First-principles data

We ran r2SCAN+rVV10 on monoclinic (P21/c) Hf0.5Zr0.5O2 with Ti on 12.5% of the cation sites (stress-free, one quasi-random Hf14Zr14Ti4O64 cell) (remark: not checked against measurements) and found that its mean optical permittivity is 4.98.
When (In, Nb) co-doped monoclinic ZrO2 (P21/c) with 3.12% In and 3.12% Nb on the cation sites (unstressed, disorder represented by a single Zr30InNbO64 quasirandom cell) is calculated with r²SCAN (remark: not checked against measurements), the mean optical permittivity is 4.89.
We ran LDA on polar orthorhombic HfO2 whose cation sites are 12.5% Al and 6.25% Si, with 3.12% of the O sites vacant to compensate (unstressed, disorder represented by a single Hf26Al4Si2O62 quasirandom cell) (remark: not checked against measurements) and found that its mean optical permittivity is 4.79.
When monoclinic (P21/c) HfO2 with Y on 12.5% of the cation sites and compensating vacancies on 3.12% of the O sites, with the dopants clustered on neighbouring sites (Hf28Y4O62 cell at its equilibrium lattice parameters) is calculated with LDA (remark: not checked against measurements), the mean optical permittivity is 4.82.
We ran LDA on Si-doped tetragonal ZrO2 (P42/nmc) with 6.25% of the cation sites substituted (in-plane lattice fixed to the polar phase's (111) plane at -1% biaxial strain, most stable orientation of this phase, one Zr30Si2O64 special quasirandom structure) (remark: not checked against measurements) and found that its mean optical permittivity is 5.42.
We ran HSE on P21/c Hf0.5Zr0.5O2 with 12.5% of the cations replaced by In, charge-balanced by O vacancies at 3.12% site concentration (unstressed, disorder represented by a single Hf14Zr14In4O62 quasirandom cell) (remark: not checked against measurements) and found that its mean optical permittivity is 4.29.
When Ga,F-codoped monoclinic ZrO2 (P21/c) with Ga on 6.25% of cation sites and F on 3.12% of anion sites (unstressed, disorder represented by a single Zr30Ga2O62F2 quasirandom cell) is calculated with LDA (remark: not checked against measurements), the mean optical permittivity is 5.17.
When (Al, V) co-doped monoclinic HfO2 (P21/c) with 6.25% Al and 6.25% V on the cation sites (unstressed, disorder represented by a single Hf28Al2V2O64 quasirandom cell) is calculated with GGA-PBEsol (remark: not checked against measurements), the mean optical permittivity is 5.18.
When tetragonal P42/nmc HfO2 with Al substituting 6.25% of the cation sites and charge-compensating vacancies on 1.56% of the O sites (in-plane lattice fixed to the polar phase's (001) plane at 0% biaxial strain, most stable orientation of this phase, one Hf30Al2O63 special quasirandom structure) is calculated with GGA-PBEsol (remark: not checked against measurements; the tetragonal cell is distorted, and is tetragonal only on average), the mean optical permittivity is 5.00.
We ran r²SCAN on Gd,F-codoped monoclinic ZrO2 (P21/c) with Gd on 6.25% of cation sites and F on 3.12% of anion sites (unstressed, disorder represented by a single Zr30Gd2O62F2 quasirandom cell) (remark: not checked against measurements) and found that its mean optical permittivity is 4.74.
We ran HSE on tetragonal (P42/nmc) HfO2 with Lu on 18.8% of the cation sites and compensating vacancies on 4.69% of the O sites (stress-free, one quasi-random Hf26Lu6O61 cell) (remark: not checked against measurements; the tetragonal cell is distorted, and is tetragonal only on average; nearer to cubic than to tetragonal) and found that its mean optical permittivity is 4.30.
When HfO2:Sm (Pca2₁, 6.25% cation-site substitution, 1.56% of O sites vacant for charge balance) (unstressed, disorder represented by a single Hf30Sm2O63 quasirandom cell) is calculated with r²SCAN (remark: not checked against measurements), the mean optical permittivity is 4.67.
We ran r2SCAN+rVV10 on polar orthorhombic (Pca21) Hf0.5Zr0.5O2 with Sb on 12.5% of the cation sites and compensating vacancies on 3.12% of the O sites (stress-free, one quasi-random Hf14Zr14Sb4O62 cell) (remark: not checked against measurements) and found that its mean optical permittivity is 5.09.
When undoped tetragonal HfO2 (P42/nmc) with charge-uncompensated vacancies on 3.12% of O sites (Hf32O62 supercell in its lowest-energy orientation, clamped to the -2% biaxially strained (001) plane of the polar phase) is calculated with LDA (remark: not checked against measurements), the mean optical permittivity is 5.68.
We ran r2SCAN+rVV10 on monoclinic (P21/c) Hf0.5Zr0.5O2 with Al on 3.12% of the cation sites, Y on 3.12% of the cation sites and compensating vacancies on 1.56% of the O sites (stress-free, one quasi-random Hf15Zr15AlYO63 cell) (remark: not checked against measurements) and found that its mean optical permittivity is 4.66.
When tetragonal P42/nmc Hf0.5Zr0.5O2 with Er substituting 6.25% of the cation sites and charge-compensating vacancies on 1.56% of the O sites (in-plane lattice fixed to the polar phase's (111) plane at +2% biaxial strain, most stable orientation of this phase, one Hf15Zr15Er2O63 special quasirandom structure) is calculated with LDA (remark: not checked against measurements; the tetragonal cell is distorted, and is tetragonal only on average), the mean optical permittivity is 5.26.
When tetragonal P42/nmc Hf0.5Zr0.5O2 with Gd substituting 12.5% of the cation sites and charge-compensating vacancies on 3.12% of the O sites (in-plane lattice fixed to the polar phase's (001) plane at +2% biaxial strain, most stable orientation of this phase, one Hf14Zr14Gd4O62 special quasirandom structure) is calculated with GGA-PBEsol (remark: not checked against measurements; the tetragonal cell is distorted, and is tetragonal only on average), the mean optical permittivity is 5.15.
When Al,Ti-codoped m-HfO2 (P21/c), 6.25% Al and 3.12% Ti per cation site, compensating V_O on 1.56% of O sites (unstressed, disorder represented by a single Hf29Al2TiO63 quasirandom cell) is calculated with LDA (remark: not checked against measurements), the mean optical permittivity is 4.93.
We ran r²SCAN on tetragonal P42/nmc ZrO2 with Y substituting 6.25% of the cation sites and charge-compensating vacancies on 1.56% of the O sites (in-plane lattice fixed to the polar phase's (001) plane at +1% biaxial strain, most stable orientation of this phase, one Zr30Y2O63 special quasirandom structure) (remark: not checked against measurements; the tetragonal cell is distorted, and is tetragonal only on average) and found that its mean optical permittivity is 4.85.
When monoclinic P21/c Hf0.5Zr0.5O2 doped with 3.12% Si on the cation sites (unstressed, disorder represented by a single Zr16Hf15SiO64 quasirandom cell) is calculated with r2SCAN+rVV10 (remark: not checked against measurements), the mean optical permittivity is 4.69.
When undoped tetragonal Hf0.5Zr0.5O2 (P42/nmc) with charge-uncompensated vacancies on 3.12% of O sites (in-plane lattice fixed to the polar phase's (001) plane at 0% biaxial strain, most stable orientation of this phase, one Hf16Zr16O62 special quasirandom structure) is calculated with LDA (remark: not checked against measurements), the mean optical permittivity is 5.91.
We ran r2SCAN+rVV10 on tetragonal P42/nmc HfO2 with Ni substituting 9.38% of the cation sites and charge-compensating vacancies on 4.69% of the O sites (unstressed, disorder represented by a single Hf29Ni3O61 quasirandom cell) (remark: not checked against measurements; the tetragonal cell is distorted, and is tetragonal only on average) and found that its mean optical permittivity is 4.74.
When P21/c Hf0.5Zr0.5O2 with 6.25% of the cations replaced by Lu, charge-balanced by O vacancies at 1.56% site concentration (unstressed, disorder represented by a single Hf15Zr15Lu2O63 quasirandom cell) is calculated with r2SCAN+rVV10 (remark: not checked against measurements), the mean optical permittivity is 4.67.
We ran GGA-PBEsol on Ce-doped tetragonal Hf0.5Zr0.5O2 (P42/nmc) with 6.25% of the cation sites substituted (in-plane lattice fixed to the polar phase's (111) plane at +3% biaxial strain, most stable orientation of this phase, one Hf15Zr15Ce2O64 special quasirandom structure) (remark: not checked against measurements; the tetragonal cell is distorted, and is tetragonal only on average) and found that its mean optical permittivity is 5.47.